First-principles data

| Crystal | Case | Method | Remark | Result |
|---|---|---|---|---|
| hydroxylated α-cristobalite SiO₂(101) (single silanols, 4.9 OH/nm²) | C atom (in a molecule with no bond to the surface; bonded to H and 2 C) of intact adsorbed acetylacetone (enol), coverage 0.61 per nm² | HSE06 ΔSCF on r2SCAN+rVV10 geometries | not checked against measurements | core-level C 1s binding-energy shift (relative to C bonded to H and 2 C in gaseous Hacac) 0.18 eV |
| bare Mo(110) | C atom (bonded to 3 H and Pt, and to Mo of the surface) of intact adsorbed Pt(MeCp)Me3, coverage 0.89 per nm² | r2SCAN ΔSCF on r2SCAN+rVV10 geometries | not checked against measurements; partly dissociated, with a bond stretched by over 18% | core-level C 1s binding-energy shift (relative to C bonded to 3 H and Pt in gaseous Pt(MeCp)Me3, after adding the adsorbate-free surface's work function) -0.92 eV; initial-state part of the C 1s shift (relative to C bonded to 3 H and Pt in gaseous Pt(MeCp)Me3, after adding the adsorbate-free surface's work function) 1.49 eV; final-state (screening) part of the C 1s shift (relative to C bonded to 3 H and Pt in gaseous Pt(MeCp)Me3, after adding the adsorbate-free surface's work function) -2.41 eV |
| bare Ru(0001) | C atom (in C2H6N; bonded to 3 H and N; one of 2 alike) of the adsorbed product of the step Hf(NMe2)4 → Hf(NMe2)3* + NMe2*, coverage 0.99 per nm² | PBEsol ΔSCF on r2SCAN+rVV10 geometries | not checked against measurements; the product may have lower forms | core-level C 1s binding-energy shift (relative to C bonded to 3 H and N in gaseous Hf(NMe2)4, after adding the adsorbate-free surface's work function) -0.59 eV |
| 2×1-reconstructed Si(100) slab with both atoms of every dimer singly F-terminated | C atom (in C5H13AlO; bonded to 3 H and Al; one of 2 alike) of reacted AlMe2(OiPr) (turned into C5H13AlFO (with F from the slab, on Si)), coverage 0.85 per nm² | HSE06 ΔSCF on r2SCAN+rVV10 geometries | not checked against measurements; other products may be lower | core-level C 1s binding-energy shift (relative to C bonded to 3 H and Al in gaseous AlMe2(OiPr)) -0.74 eV |
| hydroxylated m-HfO₂(1̄11) slab with 2.3 singly coordinated and 2.3 bridge-bonded OH groups per nm² of surface | C atom (bonded to 3 H and N; one of 10 alike) of intact adsorbed Ta(NMe2)5, coverage 0.76 per nm² | PBEsol ΔSCF on r2SCAN+rVV10 geometries | not checked against measurements; at best metastable, as a reacted form is lower | core-level C 1s binding-energy shift (relative to C bonded to 3 H and N in gaseous Ta(NMe2)5) -0.66 eV |